First-principles data

## Pt2IrTe6 [C2/m]
r²SCAN+rVV10 results
exfoliation energy: 28.8 meV Å⁻²
exfoliation energy per atom: 131 meV per atom
interlayer binding energy for an energetically more favourable stacking: 38.8 meV Å⁻²
N(EF) of the monolayer: 0.40 per eV per atom
single-layer work function Φ: 5.06 eV

## barium pyroselenite (BaSe2O5) [C2/c]
r²SCAN+rVV10 results
exfoliation energy: 23.1 meV Å⁻²
exfoliation energy per atom: 64 meV per atom
single-layer ionisation potential: 6.56 eV
1L electron affinity: 2.86 eV